compound  method  remark  result
non-crystalline La0.49Hf0.23Zr0.16Sc0.12O1.695  r2SCAN+rVV10  a learned potential made the glass; this method failed its lab check; its conductivities tend to be low  κAF at 100 K 0.403 W/(m·K); κAF at 150 K 0.547 W/(m·K); κAF at 200 K 0.648 W/(m·K); κAF at 250 K 0.717 W/(m·K); κAF at 400 K 0.819 W/(m·K); κAF at 500 K 0.849 W/(m·K)
non-crystalline Al0.45Ti0.3Hf0.25O1.775  r2SCAN+rVV10  a learned potential made the glass; this method failed its lab check; its conductivities tend to be low  κAF at 600 K 1.25 W/(m·K)